Calculated properties

Compound & System & Method & Remark & Result \\
\hline
Mg at the Σ7 (321)[-111] symmetric tilt grain boundary in fcc Rh & one solute atom per 0.81 nm² & DFT (PBEsol) & the same calculation in r2SCAN missed its lab check & solute segregation energy to the lowest-energy site from a substitutional site in bulk Rh (negative if bound) -0.21 eV \\
In at the Rh(111)/α-Al$_{2}$O$_{3}$(0001) coincidence interface with Al-terminated α-Al$_{2}$O$_{3}$ & substituting on the most open Rh site, one solute atom per 0.75 nm², matched at 3:1 surface cells, rotated by 30°, Al$_{2}$O$_{3}$ strained by -2.2% and -2.2% & r2SCAN meta-GGA & not checked against measurements; an idealized interface, with no sites tried inside the Al2O3; the cell's two interfaces act on each other across the thin layer; a lower structure may exist; a lower, rearranged form isn't counted; the host has moments that may be an artifact & segregation energy from substitutional solution in bulk rhodium (negative when the solute is bound) -0.28 eV \\